{"formula": "on-surface decomposition of Mo(N(CH3)2)4* to Mo(N(CH3)2)3* and N(CH3)2* on Mo(110) with an Al coverage of 14.3 per nm²", "case": "in-plane cell area 1.75 nm²", "xc": "harmonic transition-state theory on rev-vdW-DF2", "remark": "this method missed its lab check on clean surfaces' barriers; the path may rise further; only an estimate, as no saddle converged; may be too fast, as any rise to the separated fragments isn't counted", "decadic logarithm of the forward rate coefficient in s⁻¹ at 200 °C": 6.8, "decadic logarithm of the forward rate coefficient in s⁻¹ at 300 °C": 7.7, "decadic logarithm of the forward rate coefficient in s⁻¹ at 400 °C": 8.4, "log10 of the reactive sticking coefficient at 300 °C": -1.5}